Calculated properties

When La3BiN (Pm-3m) is calculated with r²SCAN+rVV10, the colour CIELAB (L*) is 60, the colour CIELAB (a*) is 28, the colour CIELAB (b*) is -5 and the colour CIELAB (C*) is 28.